crystal	case	functional	remark	O 1s BE shift (initial state only) vs. mean O BE of the defect-free film [eV]	initial-state chemical shift of the O 1s XPS binding energy from the same atom's defect-free value [eV]
a-GaZnO (Ga:Zn = 1:5)	O atom (bonded to 3 Ga; 2.70 Å from the defect) at an O vacancy (charge 0; the missing O was bonded to 2 Ga and 1 Zn; nearest metals Ga at 1.5 Å, Ga at 1.5 Å, Zn at 2.1 Å, Zn at 3.0 Å and Zn at 3.4 Å)	r2SCAN	not checked against measurements; a learned potential made the glass; with the core hole its sign may differ	0.31	-0.02
amorphous In-Ga oxide (In:Ga = 1:2)	O atom (bonded to 3 Ga; 3.39 Å from the defect) at interstitial H (charge +1; as a hydroxyl; nearest metals Ga at 2.6 Å, Ga at 2.6 Å, Ga at 2.7 Å, Ga at 3.1 Å and In at 3.3 Å)	r2SCAN	not checked against measurements; a learned potential made the glass; includes a lasting rearrangement of the glass; without the cell's charged background, about 0.2 eV higher per unit of positive charge; with the core hole its sign may differ	-0.19	0.08
amorphous phase of In-Ga-Zn-O with 2:1:3 cation stoichiometry	O atom (bonded to 4 In and 1 Zn; 3.00 Å from the defect) at an O vacancy with one H 2.2 Å away (charge -1; as H on metal; the missing O was bonded to 1 Ga and 2 Zn; the metals nearest to the vacant site are In at 1.6 Å, In at 1.8 Å, Ga at 2.5 Å, Zn at 2.6 Å and Zn at 3.2 Å)	r2SCAN	not checked against measurements; a learned potential made the glass; the structure isn't a minimum in HSE06; metals trap two of the electrons, and in HSE06 such forms are almost never as stable as charge +1; includes a lasting rearrangement of the glass; without the cell's charged background, about 0.2 eV higher per unit of positive charge; with the core hole its sign may differ	0.25	0.05
amorphous phase of In-Ga-Zn-O with 3:2:1 cation stoichiometry	O atom (bonded to 3 Ga; 3.41 Å from the defect) at interstitial H (charge -1; as a hydroxyl; nearest metals Ga at 2.3 Å, Zn at 2.6 Å, In at 2.7 Å, Ga at 2.7 Å and Ga at 3.0 Å)	r2SCAN	not checked against measurements; a learned potential made the glass; it may ionize in a larger cell; metals trap two of the electrons, and in HSE06 such forms are almost never as stable as charge +1; without the cell's charged background, about 0.2 eV higher per unit of positive charge; with the core hole its sign may differ	0.54	-0.14
a-InZnO (In:Zn = 1:3)	O atom (bonded to 4 Zn; 2.84 Å from the defect) at an O vacancy with one H 2.2 Å away (charge -1; as H on metal; the missing O was bonded to 1 In and 3 Zn; the metals nearest to the vacant site are Zn at 1.6 Å, In at 1.9 Å, Zn at 2.1 Å, Zn at 2.2 Å and Zn at 3.2 Å)	r2SCAN	not checked against measurements; a learned potential made the glass; the structure isn't a minimum in HSE06; it may ionize in a larger cell; metals trap two of the electrons, and in HSE06 such forms are almost never as stable as charge +1; without the cell's charged background, about 0.2 eV higher per unit of positive charge; with the core hole its sign may differ	-0.64	-0.17
amorphous In-Ga oxide (In:Ga = 1:5)	O atom (bonded to 3 Ga; 2.90 Å from the defect) at an O vacancy (charge +2; the missing O was bonded to 1 In and 2 Ga; nearest metals Ga at 2.5 Å, In at 2.7 Å, In at 3.4 Å, Ga at 3.6 Å and Ga at 3.7 Å)	r2SCAN	not checked against measurements; a learned potential made the glass; includes a lasting rearrangement of the glass; without the cell's charged background, about 0.2 eV higher per unit of positive charge; with the core hole its sign may differ	-0.40	-0.57
a-InZnO (In:Zn = 1:2)	O atom (neighbours Zn at 1.91 Å (which has 4 O), In at 2.09 Å (5 O), In at 2.21 Å (5 O), In at 2.46 Å (5 O); 2.91 Å from the defect) at an O vacancy holding one H (charge +1; as H on metal; the missing O was bonded to 3 In and 2 Zn; nearest metals Zn at 1.9 Å, In at 2.1 Å, In at 2.5 Å, In at 2.7 Å and Zn at 2.7 Å)	r2SCAN	not checked against measurements; a learned potential made the glass; without the cell's charged background, about 0.2 eV higher per unit of positive charge; with the core hole its sign may differ	0.13	0.54
amorphous phase of In-Ga-Zn-O with 1:3:2 cation stoichiometry	O atom (bonded to 3 Ga and 1 Zn; 2.98 Å from the defect) at an O vacancy holding two H (charge 0; as two H on metals; the missing O was bonded to 1 Ga and 3 Zn; nearest metals Zn at 1.7 Å, Zn at 2.0 Å, Ga at 2.3 Å, Zn at 2.9 Å and Ga at 3.2 Å)	r2SCAN	not checked against measurements; a learned potential made the glass; with the core hole its sign may differ	0.46	0.18
amorphous phase of In-Ga-Zn-O with 1:2:1 cation stoichiometry	O atom (bonded to 1 In, 1 Ga and 1 Zn; 3.31 Å from the defect) at interstitial H (charge -1; as a hydroxyl; nearest metals Ga at 2.3 Å, Ga at 2.4 Å, In at 2.5 Å, Ga at 2.6 Å and In at 2.9 Å)	r2SCAN	not checked against measurements; a learned potential made the glass; metals trap two of the electrons, and in HSE06 such forms are almost never as stable as charge +1; includes a lasting rearrangement of the glass; without the cell's charged background, about 0.2 eV higher per unit of positive charge; with the core hole its sign may differ	-0.72	-0.36
a-InZnO (In:Zn = 1:1)	O atom (bonded to 2 In and 2 Zn; 2.70 Å from the defect) (the lower in shift of 2 such) at an O vacancy with one H 4.6 Å away (charge -1; as H on metal; the missing O was bonded to 3 In and 1 Zn; the metals nearest to the vacant site are In at 1.7 Å, In at 2.3 Å, In at 2.5 Å, In at 2.5 Å and Zn at 3.5 Å)	r2SCAN	not checked against measurements; a learned potential made the glass; it may ionize in a larger cell; metals trap two of the electrons, and in HSE06 such forms are almost never as stable as charge +1; without the cell's charged background, about 0.2 eV higher per unit of positive charge; with the core hole its sign may differ	-0.02	-0.03
a-InZnO (In:Zn = 1:5)	O atom (bonded to 1 In and 3 Zn; to 1 In and 2 Zn without the defect; 2.95 Å from the defect) at an O vacancy holding two H (charge 0; as two H on metals; the missing O was bonded to 4 Zn; nearest metals Zn at 1.9 Å, Zn at 1.9 Å, Zn at 2.3 Å, Zn at 2.4 Å and Zn at 3.1 Å)	r2SCAN	not checked against measurements; a learned potential made the glass; with the core hole its sign may differ	-0.17	0.20
amorphous phase of In-Ga-Zn-O with 1:4:1 cation stoichiometry	O atom (bonded to 3 Ga; 2.69 Å from the defect) at interstitial H (charge +1; as a hydroxyl; nearest metals Ga at 2.4 Å, In at 2.7 Å, Ga at 3.0 Å, Zn at 3.1 Å and Ga at 3.4 Å)	r2SCAN	not checked against measurements; a learned potential made the glass; without the cell's charged background, about 0.2 eV higher per unit of positive charge; with the core hole its sign may differ	-0.23	0.12
a-GaZnO (Ga:Zn = 1:1)	O atom (bonded to 1 Ga and 3 Zn; 3.65 Å from the defect) at an O vacancy with one H 2.2 Å away (charge -1; as H on metal; the missing O was bonded to 1 Ga and 3 Zn; the metals nearest to the vacant site are Zn at 1.5 Å, Zn at 1.9 Å, Zn at 2.1 Å, Ga at 2.3 Å and Ga at 3.4 Å)	r2SCAN	not checked against measurements; a learned potential made the glass; the structure isn't a minimum in HSE06; metals trap two of the electrons; without the cell's charged background, about 0.2 eV higher per unit of positive charge; with the core hole its sign may differ	0.29	-0.06
amorphous phase of In-Ga-Zn-O with 4:1:1 cation stoichiometry	O atom (bonded to 3 In; 3.67 Å from the defect) at interstitial H (charge -1; as a hydroxyl; nearest metals In at 2.6 Å, In at 2.7 Å, In at 2.7 Å, In at 2.7 Å and In at 2.7 Å)	r2SCAN	not checked against measurements; a learned potential made the glass; the structure isn't a minimum in HSE06; it may ionize in a larger cell; metals trap two of the electrons, and in HSE06 such forms are almost never as stable as charge +1; without the cell's charged background, about 0.2 eV higher per unit of positive charge; with the core hole its sign may differ	-0.18	0.17
amorphous phase of In-Ga-Zn-O with 1:3:6 cation stoichiometry	O atom (bonded to 1 Ga and 3 Zn; 3.27 Å from the defect) at an O vacancy holding two H (charge +2; as one H on metal and a hydroxyl; the missing O was bonded to 4 Zn; nearest metals Zn at 1.8 Å, Zn at 2.1 Å, Zn at 2.7 Å, Zn at 2.9 Å and Ga at 3.5 Å)	r2SCAN	not checked against measurements; a learned potential made the glass; without the cell's charged background, about 0.2 eV higher per unit of positive charge; with the core hole its sign may differ	-0.20	0.30
amorphous Ga-Zn oxide (Ga:Zn = 5:1)	O atom (neighbours Ga at 1.87 Å (which has 4 O), Ga at 1.88 Å (4 O), Ga at 1.91 Å (3 O); 2.73 Å from the defect) at interstitial H (charge -1; as H on metal; nearest metals Ga at 1.6 Å, Zn at 2.2 Å, Zn at 2.8 Å, Ga at 2.9 Å and Ga at 3.0 Å)	r2SCAN	not checked against measurements; a learned potential made the glass; usually not the lowest form at this charge; without the cell's charged background, about 0.2 eV higher per unit of positive charge; with the core hole its sign may differ	0.68	-0.26